Computed values

Task: estimate the HSE result for Cu2KCs3F9 (space group P-3m1, no. 164).
Answer: calculated band gap 0.89 eV

Task: estimate the HSE result for Pd3P2Se6S2 (space group P-3m1, no. 164).
Answer: calculated band gap 2.13 eV